First-principles data

wurtzite gallium(III) arsenide (10-10), 3.5 Å thick / PBE / electron affinity 3.52 eV; vs observed: GaAs (F-43m): electron affinity 4.07 eV (300 K)
HfTiS2Se2, Bi substituting for Hf in a sheet, 16.7% Bi / PBE / work function φ 5.83 eV
ordered Zn0.25Cd0.75Se (I-42m, #121), ultrathin sheet, 3-layer slab / rVV10 / electron affinity 4.87 eV
Cd4SO3 (P-43m) / SevenNet-l3i5 (machine-learned potential) / average volume per atom 19.0 Å³/atom
TeSe5 (P1, #1), neutral selenium vacancy (site 1 of 5), supercell size: 30 atoms, chemical potential limit: Se-rich / PBEsol / formation enthalpy 0.92 eV
CoAg (11-20) (R-3m, #166), 6.8 Å thick / PBE / surface formation energy 1.05 J/m2
KScHfSnO6 (Pm, #6) / SevenNet-0 (machine-learned potential) / formation energy per atom -2.59 eV per atom
wurtzite HgSe (P63mc), (11-20) surface, 6.5 Å film / PBEsol / mean NN distance 2.605 Å / film thickness measured between the outermost atomic centers 4.649 Å / shortest interatomic distance d_min 2.576 Å
copper (111), 16.5 Å thick / LDA (VWN) / density of electronic states g(E) within roughly 0.2 eV on either side of the Fermi level 0.310 states/eV per atom
TaNbVN3 (P3m1, #156), neutral nitrogen vacancy (next to 3 Nb and 3 Ta), 24 atoms per supercell / PBEsol / density of electronic states g(E) within roughly 0.4 eV on either side of the Fermi level 0.279 states/eV per atom
PtSeTe (Cm), Br substituting for Se (site 2 of 3), 1 in 9 / PET-OMAD-S (machine-learned potential) / substitution energy E_sub 0.48 eV
Ta2NiSe5 (Cmcm), sheet, 2 layers / PBE / density of electronic states g(E) within roughly 0.2 eV on either side of the Fermi level 0.199 states/eV per atom